diamond (carbon), complex formed by substitutional B and substitutional Mg (BC–MgC), charge 0, spin 1/2, about Cs symmetry, nucleus: Mg with 11 C at 1.87 to 2.59 Å and 1 B at 1.88 Å, part of the defect, 1.92 Å from the atom with the most spin by PBEsol on HSE06 geometries → ²⁵Mg nuclear quadrupole coupling constant -23.6 MHz, net unpaired spin inside the atomic Voronoi polyhedron 0.061 electrons